WO2I/t-WSi2(112) (Si-terminated) was studied in rev-vdW-DF2, where its shortest interfacial W–Si bond, adsorbate W to surface Si equals 2.57 Å, its shortest bond between an W atom of the adsorbate and an W atom of the surface equals 3.29 Å, its shortest interfacial O–Si bond, adsorbate O to surface Si equals 1.69 Å, its W–I bond distance in the adsorbate equals 2.76 Å and its W–O bond distance in the adsorbate equals 1.92 Å.